First-principles data

With SevenNet-l3i5 (machine-learned potential), we obtain for Ga2AgZr (#123) a shear modulus (Hill average) of 23.44 GPa, a Young's modulus (Hill average) of 64.88 GPa, an elastic constant C11 of 110.2 GPa, an elastic constant C12 of 76.73 GPa, an elastic constant C13 of 85.13 GPa and an elastic constant C33 of 131.9 GPa.
With DFT (r2SCAN), we obtain for RuMgGe2O6 (#12) a shear modulus (Hill average) of 63.92 GPa, a Young's modulus (Hill average) of 161.9 GPa, a Poisson's ratio (Hill average) of 0.266, a longitudinal speed of sound in a polycrystal of 6.007 km/s and a transverse speed of sound in a polycrystal of 3.390 km/s.